Calculated properties

Formula & Space group & Functional & Result \\
\hline
cubic antiperovskite Ca3GeO & - & DFT (r2SCAN) & net magnetic moment 0.00 μB/atom \\
Zr7Mo16SiO64 & No. 12 & hybrid DFT (HSE06) & computed band gap 4.34 eV \\